crystal & symmetry & case & method & remark & result \\
\hline
HfTi3O8 & P2 & - & PBEsol & - & cell parameter a 4.639 Å; b 5.550 Å; unit-cell edge length c 4.960 Å; conventional unit-cell parameter β 90.95 degrees \\
TiSnS4 & P2/m & sheet, 2L & PBE+D3(BJ) & doubtful & work function Φ 6.35 eV \\
wurtzite SiGe & - & - & PBEsol & - & cell parameter a 3.912 Å; unit-cell edge length c 6.463 Å \\
WMoTe3S & - & sheet & PBE & doubtful & work function Φ 4.31 eV \\